First-principles data

## ScBiFe2O6 [R3, no. 146]
MACE-MPA-0 (machine-learned potential) results
elastic stiffness constant C44: 51.07 GPa

## Ga4TeSe3 [P3m1, no. 156]
PET-OMat-S+D3(BJ) (machine-learned potential) results
remark: without LO-TO splitting
highest optical phonon frequency at Γ: 293 cm⁻¹

## Zn2SSe [R3m, no. 160], +2.25% strain along [1-100], no Poisson relaxation
HSE06@PBE results
theoretical band gap E_g: 2.2 eV

## Sr2HfTiO6 [P4/m, no. 83]
GGA-PBE results
E_f: -3.3 eV per atom

## 6H-SiC [P63mc], at 12 GPa, started as P63mc (form 2)
AM05 results
relative enthalpy ΔH vs. the P63mc polymorph (form 1): -0.240 meV atom⁻¹

## HfTe2 (hafnium ditelluride), two-dimensional crystal
GGA-PBE results
E_vac − E_F: 4.8 eV

## Al2GaP2As [P3m1, no. 156], (10-10)-plane biaxial strain: +1.5%
PBE0@PBE results
theoretical smallest direct gap: 2.777 eV

## TiTaSi2 [P-6m2, no. 187]
rev-vdW-DF2 results
D(E) averaged from about 0.2 eV below to about 0.2 eV above E_F: 0.446 states/eV per atom
⟨v_F⟩: 6.242 10⁵ m/s

## 4H-copper
LDA results
⟨v_F⟩: 9.969 10⁵ m/s

## TlAlTi2S6 [Pmm2, no. 25]
GGA-PBEsol results
hole eff. mass (directional harmonic avg.): 0.748 m₀

## PbHgS2 [P3m1]
WC results
mean atomic volume: 29 Å^3/atom

## TiSi [Cmmm], -1% uniaxial strain along [010]
MACE-MPA-0 (machine-learned potential) results
remark: without LO-TO splitting
highest optical phonon frequency at Γ: 373 cm⁻¹

## Mg5S2Se2Te [I-4m2, no. 119]
optB88-vdW results
Debye temperature (elastic): 257.7 K

## Cs2BaPbCl6 [P4/mmm, no. 123]
PBEsol+D3 results
theoretical smallest direct gap: 2.537 eV

## B2 YZn [Pm-3m]
GGA-PBE results
remark: without LO-TO splitting
highest optical phonon frequency at Γ: 140 cm⁻¹

## Zr3HfO8 [P-4m2], +1.5% biaxial strain in the (001) plane
GGA-PBEsol results
remark: without LO-TO splitting
highest optical phonon frequency at Γ: 639 cm⁻¹